DFT results

[r2SCAN+D4] zinc-blende indium arsenide in F-43m, biaxially strained by +2% in the (001) plane: computed band gap Eg = 0.00 eV [experiment: unstrained InAs (cubic, F-43m): band gap = 0.36 eV (300 K)]